Computed values

compound  symmetry  case  method  remark  result
hafnium zirconate  Pc  Si(Hf) defect, polar orthorhombic phase, Hf and Zr in alternate (001) planes, charge +1, spin 1/2, about C1 symmetry, nucleus: Zr with 7 O at 2.10 to 2.22 Å, 2.14 Å from the atom with the most spin  DD-PBE0 on HSE06 geometries  -  quadrupolar coupling constant of ⁹¹Zr 18.0 MHz; Voronoi spin population of the atom -0.008 electrons
baddeleyite (zirconium(IV) oxide)  -  V(O) defect, charge -1, spin 1/2, on the O site with 4 Zr at a mean 2.21 Å, about C1 symmetry, nucleus: Zr with 6 O at 2.03 to 2.32 Å, 3.31 Å from the atom with the most spin  DD-PBE0 on HSE06 geometries  not checked against measurements; the sign means little, as η is near 1  quadrupolar coupling constant of ⁹¹Zr -23.6 MHz